Calculations on ZnAu2Y3 (space group #123) with hybrid DFT (HSE06) yield a computed E_gap of 0.00 eV. Calculations on Zn2Mg3S3Se2 (space group #160) with M05-2X yield a computed E_gap of 5.55 eV. With PBE0, we obtain for Sr2CN2I2 (space group C2/m) (on the lattice of Ba2CN2I2) a computed E_gap of 5.12 eV. With SCAN, we obtain for Cs2AgInCl6 double perovskite (space group Fm-3m) (on the lattice of Cs2AgBiCl6) a computed E_gap of 1.48 eV. Calculations on Ge2N2O (space group #36) with r2SCAN+D3(BJ)-ATM yield a computed E_gap of 3.43 eV. With hybrid DFT (HSE06), we obtain for BiGa2SbSe8 (space group #65) a computed E_gap of 0.00 eV. With DFT-PBEsol, we obtain for WNbS4 (space group #10) a computed E_gap of 0.00 eV. With revM06, we obtain for Mg4PbSe5 (space group #44) (lattice fixed to that of PbCd4Se5) a computed E_gap of 3.65 eV. Calculations on Na2SrMgBi2 (space group P-4m2) with AM05 (remark: doubtful: the gap is so narrow that the bands may be crossed or inverted) yield a computed E_gap of 0.05 eV. With evGW0@r2SCAN, we obtain for Sc2ZnSnO6 (space group R3) (+2% uniaxial strain along [0001], other dimensions held) a computed E_gap of 5.22 eV. With hybrid DFT (HSE06), we obtain for SrCaO4 (space group C2) a computed E_gap of 5.10 eV. With AM05, we obtain for CuNiTiSi2 (space group #119) a computed E_gap of 0.00 eV. Calculations on ZnCdS2 (space group P4/mmm) with DFT (r2SCAN) yield a computed E_gap of 0.00 eV. With hybrid DFT (HSE06), we obtain for NaAg3SnSe4 (space group P-43m) a computed E_gap of 1.26 eV. Calculations on chalcopyrite SnZnN2 (uniaxial [001] strain of +2%, laterally clamped) with hybrid DFT (HSE06) yield a computed E_gap of 1.08 eV. Calculations on TiNbCu3Al3 (space group P4mm) with hybrid DFT (HSE06) yield a computed E_gap of 0.00 eV. Calculations on KCs3H4O4 (space group #1) with evGW@r2SCAN yield a computed E_gap of 6.93 eV. With DFT-PBEsol, we obtain for TlCuO2 (space group #166) a computed E_gap of 0.00 eV. With hybrid DFT (HSE06), we obtain for CoCuSn4 (space group P4/mmm) a computed E_gap of 0.00 eV. With DFT (LDA), we obtain for AlCs2H5 (space group #123) a computed E_gap of 1.97 eV. With DFT-PBEsol, we obtain for Cu2BaO2 (space group #141) a computed E_gap of 1.23 eV. With hybrid DFT (HSE06), we obtain for LiBa2 (space group #140) (lattice fixed to that of Ba2Zn) a computed E_gap of 0.00 eV. With DFT (LDA), we obtain for LuLi3As2 (space group #164) a computed E_gap of 0.00 eV. With r2SCAN+D3(BJ)-ATM, we obtain for SnGeO4 (space group #47) a computed E_gap of 1.63 eV. With DFT-PBEsol, we obtain for VZrTaN3 (space group #174) a computed E_gap of 0.00 eV. With hybrid DFT (HSE06), we obtain for CdMg4O5 (space group #12) (lattice fixed to that of Mg4ZnO5) a computed E_gap of 4.91 eV. Calculations on PbCoNb (space group #216) with DFT (LDA) yield a computed E_gap of 0.97 eV. With hybrid DFT (HSE06), we obtain for Sn2MgS3 (space group #139) a computed E_gap of 0.94 eV. Calculations on ScZnGaO4 (space group Imma) with DD-PBE0 yield a computed E_gap of 5.17 eV. With CAM-B3LYP, we obtain for HgBe3S4 (space group #215) a computed E_gap of 6.17 eV. Calculations on Zn2AuCaGe (space group #107) with WC yield a computed E_gap of 0.00 eV. Calculations on ZrNiAl-type SnPdLa (+1.5% [11-20] uniaxial strain) with DFT (r2SCAN) yield a computed E_gap of 0.00 eV.